Computed values

We ran DFT (r2SCAN) on Cs₅AuO₂Te in P4/mmm (remark: doubtful: two programs disagree under PBEsol) and found that its ⟨d_NN⟩ (Au site, 2-fold coordination) is 2.006 Å.